First-principles data

At the r2SCAN+rVV10 level, SnO (space group P4/nmm) (litharge structure) shows a QTAIM atomic charge of Sn surrounded by 4 O of 1.33 e and a net Bader charge of O on the site with 4 Sn and 4 O nearest neighbors of -1.33 e.
At the r2SCAN meta-GGA level, decohesion at a (111) layer of tin atoms substituting for copper in Cu (space group Fm-3m) (Sn in the uncleaved crystal, Sn areal density 9.04 nm⁻², i.e. 1 per 2 primitive 2D cells, uncharged cell, interlayer spacing 2.06 Å at the cut) (remark: the guests by themselves already part the crystal) shows a QTAIM atomic charge q(Sn) of 0.21 e, a shortest Sn-Sn interatomic distance of 2.527 angstrom and an out-of-plane expansion at the sheet of 1.20 angstrom.